Computed values

Q: What does B3LYP give for Ni$_{\mathrm{Fe}}$ in rhombohedral BFO (#161) (1-in-6 replacement)?
A: The computed largest E$_{g}$ near the Fermi energy is 2.112 eV, the computed energy gap between occupied and unoccupied states is 0.000 eV, the total spin moment per cell is 2 μ_B and the maximum spin magnetic moment on a single atom is 4.032 μ_B.

Q: What does HSE03 give for K2SrZn2Se2S2 (Cm) (remark: doubtful: it includes the strain energy of another functional's geometry)?
A: The mixing enthalpy with respect to C2/m K$_{2}$SrZn$_{2}$S$_{4}$ and C2/m K$_{2}$SrZn$_{2}$Se$_{4}$ is 4.474 meV/atom.

Q: What does DFT (PBEsol) give for Ge$_{\mathrm{Sb}}$ in hexagonal Sc$_{3}$Hf$_{2}$Sb$_{3}$ (#193) (1-in-12 replacement)?
A: The substitution energy is 0.05 eV.

Task: estimate the SG4 result for a free-standing 2D crystal of orthorhombic ZrGeSSe$_{3}$ (#36) (1 monolayer).
Answer: CBM depth below vacuum 4.01 eV